DFT results

According to DFT (PBEsol), the band of the bend of CH bonded to two C and Ir (mixed with the bend of CH bonded to two C and Pt; the 2nd highest in wavenumber of 6 such; one mode per cell) at the reacting site after the step Pt(MeCp)Me3 → Pt(MeCp)Me2* + Me* on uncovered (111) face of iridium (1.0 nm² cell) (remark: such values missed their lab check in r2SCAN+rVV10; other bonds also changed, which the equation doesn't show; the product may have lower forms) has a harmonic wavenumber of 1187 cm-1.
At the HISS level, interstitial O near the interface of orthorhombic HfO2(100) on amorphous SiO2 (0.1 Å into the orthorhombic HfO2 from interface 1, bonded to 1 Hf + 1 O at charge +1, bonded to 1 Hf + 1 Si at charge -2, Fermi level at the VBM of orthorhombic HfO2, against O2 molecules) (remark: one site in one model; not checked against measurements) shows a formation energy (charge +1) of -1.44 eV, a formation energy (charge 0) of 0.85 eV, a formation energy (charge -1) of 4.30 eV and a formation energy (charge -2) of 6.46 eV.
At the DFT (PBEsol) level, the band of the C-C stretch of CH3 bonded to C (mixed with the N-C stretch of CH3 bonded to N; N-C stretch of CH2 bonded to C and N; the 2nd highest in wavenumber of 3 such; one mode per cell) at the reacting site after the step Si-H* + Hf(NEtMe)4 → Si-Hf(NEtMe)3* + HNEtMe on hydrogen-terminated silicon (100)-(2×1) with one hydrogen atom at each end of every dimer (1.2 nm² cell) (remark: not checked against measurements; the product may have lower forms; rough, from few k-points) shows an infrared intensity (per cell, summed over both in-plane directions) of 62 km/mol.
At the TASK level, an As vacancy near the Al₂O₃/In₀.₅Ga₀.₅As(001) interface with As termination (1.1 Å into the In0.5Ga0.5As from interface 1, the upper As-terminated (001) face of In0.5Ga0.5As against Al2O3, at a site bonded to 1 Al + 1 Ga + 1 In) (remark: one site in one model; one charge is only metastable; not converged with the cell's size; the same calculation in HSE06 missed its lab check) shows a transition level above valence band of In0.5Ga0.5As (+3/+1) of -0.18 eV and a transition level above valence band of In0.5Ga0.5As (+2/+1) of -0.61 eV.
According to HISS, V_O with 2 added H near the a-ZrO₂/a-SiO₂ interface (1.2 Å into the amorphous ZrO2 from interface 1) (remark: one site in one model; shallow levels aren't counted; the passivant doesn't stay bonded at the defect; the defect moves or rebonds away from this site; a nearby site is lower; a lower state of another sort isn't counted) has a stable charge with the Fermi level at the VBM of amorphous ZrO2 of 4 e and a stable charge with the Fermi level at the CBM of amorphous ZrO2 of 0.00 e.
At the hybrid DFT (HSE06) level, Zn_Al in 2H-aluminum nitride (charge +1, spin 1, about Cs symmetry, nucleus: Al with 4 N at 1.87 to 1.90 Å, 1.9 Å from the atom with the most spin, mean of 2 alike) (remark: the isotropic part lacks core polarization) shows an isotropic ²⁷Al hyperfine coupling a of -12.6 MHz and an axial ²⁷Al hyperfine coupling b (A∥ = a + 2b) of 0.61 MHz.
At the r2SCAN+rVV10//rev-vdW-DF2 level, the formation of CHOH* and O* from HCOOH* on the Ru(0001) slab with Cp preadsorbed at a surface density of 1.3 nm⁻² (1.59 nm² cell) (remark: the same calculation in rev-vdW-DF2 missed its lab check on clean surfaces' barriers; an adsorbed state may be short-lived) shows a reverse activation barrier from the separately adsorbed products of 1.52 eV.
According to B3LYP-D4/C-PCM, the first transition state in the aqueous cleavage of the Mo-N bond of MoO2(OH)-NHMoO2OH (a cluster model of the oxidised surface of a nitride of Mo) by HO2⁻ (keeping its O-O bond) (3 further explicit waters, etchant at 1 mol/L, a path on which the metal first binds the new group; at this point: Mo-O forms) has a Mo-N distance (bond to the leaving group) of 2.118 Å, a magnitude of the imaginary frequency of 80 cm-1, a Mo-O distance (forming bond) of 3.107 Å and an angle between the forming bond and the bond to the leaving group of 64 degrees.
At the r2SCAN+rVV10 level, a gain peak (mostly the C-H stretch of CH2 bonded to C and N) in the infrared difference spectrum (after less before, reacting groups only, field normal to the surface, 20 cm-1 line width) of the step O-H* + SiMe3(NEt2) → O-SiMe2(NEt2)* + CH4 on α-cristobalite SiO₂(101) surface with 4.9 single silanol groups per nm² (1.6 nm² cell) (remark: not checked against measurements; the product may have lower forms) shows an infrared intensity gained (per cell, as that of one line of the same height) of 7.5 km/mol.
According to HSE06//r2SCAN+rVV10, the removal of one surface atom as GaF3(g) on GaN(101̄0) with F singly capping each top Ga and H singly capping each top N, after replacing 4.1 N per nm² with 3 F each (0.99 nm² cell) (remark: not checked against measurements; an upper bound) has a removal energy (at the easiest site found, with any ligands taken from the surface) of 1.63 eV.
At the hybrid DFT (HSE06) level, a nearest-neighbor O_F–Y_Ca pair in CaF₂ (calcium fluoride) (Fm3̄m) (in its lowest form at each charge) (remark: not checked against measurements) shows a relaxation volume (charge 0) of 0.0 Å³, a slope of the formation energy with tensile biaxial strain in the (001) plane (charge 0) of 0 meV/% and a slope of the formation energy with tensile strain under uniaxial stress along [110] (charge 0) of 0 meV/%.
At the hybrid DFT (HSE06) level, a nearest-neighbor Al_Si–Al_Si pair in beta-silicon nitride (charge -1, spin 1/2, about Cs symmetry, nucleus: Si with 4 N at 1.69 to 1.75 Å, 4.4 Å from the atom with the most spin, mean of 2 alike) (remark: the isotropic part lacks core polarization) shows a principal ²⁹Si hyperfine value (smallest in size) of 0.53 MHz, a principal ²⁹Si hyperfine value (middle in size) of 0.92 MHz and a principal ²⁹Si hyperfine value (largest in size) of 1.00 MHz.
At the LAK on r2SCAN geometries level, a Ga atom (neighbours O at 1.80, 1.84, 1.87 and 1.91 Å; nearest metal Zn at 3.09 Å; 4.81 Å from the defect) at an O vacancy holding one H (charge 0; as H on metal; the missing O was bonded to 3 Ga; nearest metals Ga at 1.6 Å, Ga at 2.0 Å, Ga at 2.1 Å, Zn at 3.2 Å and Zn at 3.3 Å) in Ga-Zn-O in the amorphous phase (Ga:Zn at. ratio 1:1) (remark: not checked against measurements; a learned potential made the glass; it may ionize in a larger cell; the isotropic part lacks core polarization; this form is never the stable one in HSE06) shows an isotropic ⁶⁹Ga hyperfine coupling of 33.5 MHz, a principal ⁶⁹Ga hyperfine value (smallest in size) of 31.5 MHz, a principal ⁶⁹Ga hyperfine value (middle in size) of 31.8 MHz and a principal ⁶⁹Ga hyperfine value (largest in size) of 37.1 MHz.
At the r2SCAN+rVV10 level, the band of the Si-C stretch of CH3 bonded to Si (mixed with the rock of CH3 bonded to Si; 2 modes per cell) at the reacting site after the step O-H* + SiMe2(NMe2)2 → O-SiMe2(NMe2)* + HNMe2 on hydroxylated monoclinic HfO2(-111), with 2.3 terminal OH and 2.3 bridging OH per nm² (1.3 nm² cell) (remark: the product may have lower forms) shows a share of the named motion in the band of 58 %.
At the RPBE level, a single Ti atom adsorbed at the B step edge (triangular microfacet) of Co(0001) (remark: the same calculation in r2SCAN+rVV10 missed its lab check on barriers; the search for paths was incomplete) shows a hopping barrier on the upper terrace of 0.161 eV, a hopping barrier along the step's foot of 0.101 eV, a barrier for descending the step by exchange, from its upper edge of 0.373 eV and a Ehrlich-Schwoebel barrier by exchange (descent saddle less terrace saddle) of 0.369 eV.
According to hybrid DFT (HSE06), a nearest-neighbor N_O–N_O pair in rutile stannic oxide (P4₂/mnm) (charge +1, spin 1/2, about C1 symmetry, nucleus: N with 1 N at 1.42 Å and 3 Sn at 2.14 to 2.23 Å, part of the defect, 1.42 Å from the atom with the most spin) (remark: this charge is never the stable one; the sign means little, as η is near 1) has a quadrupole coupling eQVzz/h of ¹⁴N of 4.02 MHz and a field-gradient asymmetry η of 0.97.